At the r²SCAN+rVV10 level, Al adatom on free-standing 1L 1H-WS2 with one top-face S atom exchanged for O (at the transition state for passing through) shows a minimum Al–W separation of 2.34 Å and a distortion energy of the sheet of 7.90 eV.